First-principles data

Ag2HgGeTeS3 [Cm], S vacancy, site 4b at 0.35 0.28 0.23 / DD-RSH-CAM (remark: further charges may be stable) / transition level ε(2+/0) measured from the VBM: 0.32 eV / transition level ε(2+/0) measured down from the CBM: 0.65 eV
intermetallic Dy2Ni2Al [Immm], (011) surface plane, top layer Dy, then Ni / r²SCAN / surface energy σ: 1.37 J/m²
zinc manganese oxide Zn3Mn3O8 [C2/m], (20-1) surface plane, top layer half a layer of Zn, then Zn and O / r²SCAN / mean in-plane tensile surface stress: -0.4 N/m
double perovskite MgLa2GeO6, point defect Va_O / r2SCAN with HSE06 band edges / transition level ε(2+/0) measured from the VBM: 3.32 eV / transition level ε(2+/0) measured down from the CBM: 2.67 eV
Ru3Al2Si3 [P-1], Mg on Al's site, site 2i at 0.05 0.64 0.27 / HSE / transition level ε(0/1−) measured from the VBM: 0.00 eV / transition level ε(0/1−) measured down from the CBM: 0.60 eV
IrBr2Cl [C2/m] / HSE / calculated single-layer band gap: 3.19 eV
sphalerite-type cadmium selenide, point defect Se_Cd / r2SCAN+rVV10 with HSE06 band edges / ZPL of the conduction-band-to-defect transition (initial charge state +1): 1.00 eV / relaxation energy E_rel (electron capture, initial charge +1): 0.47 eV / average phonon energy for electron capture in charge state +1: 18 meV / lower bound on the Huang–Rhys factor S for electron capture in charge state +1: 25.7 / classical barrier for electron capture by multiphonon emission at a center of charge +1: 0.15 eV / luminescence peak if a centre of charge +1 captures an electron radiatively: 0.53 eV
bismuth tantalum oxide Bi7Ta3O18 [P1], self-trapped hole / r²SCAN / polaron self-trapping energy: 0.54 eV / E_t − E_v: 1.33 eV / lattice distortion energy: 0.79 eV